| compound | system | method | remark | result |
|---|---|---|---|---|
| Ru(0001) surface with a 1/4 ML p(2×2) oxygen adlayer in hcp hollow sites | surface Ru atom (bonded to H, O and 9 Ru, and to O of the adsorbate; 1.0 Å below the adsorbate-free surface's top heavy atom) beside the adsorbed product of the step H2O → OH* + H* (H2O dissociates at a bond to H), coverage 0.99 × 10¹⁴ cm⁻² | r²SCAN+rVV10 | the product may have lower forms | Ru–H bond length 1.84 Å; Ru–O bond length 2.05 Å; lower end of the Ru–Ru bond-length range 2.58 Å; length of the longest ruthenium–ruthenium bond 2.88 Å; distance from surface Ru to the bonded O atom of the adsorbate 2.15 Å |
| clean (110) surface of RuAl | surface Ru atom (bonded to H, 6 Al and 4 Ru; level with the adsorbate-free surface's top heavy atom; one of 4 alike) beside reacted Si2H6 (split into 2 × SiH (on Ru) and 4 × H (on Ru)), coverage 1.00 × 10¹⁴ cm⁻² | r²SCAN+rVV10 | other products may be lower | Ru–H bond length 1.88 Å; distance from Ru to its nearest bonded Al neighbour 2.55 Å; largest bond length d(Ru–Al) 2.60 Å; lower end of the Ru–Ru bond-length range 2.95 Å; length of the longest ruthenium–ruthenium bond 3.01 Å |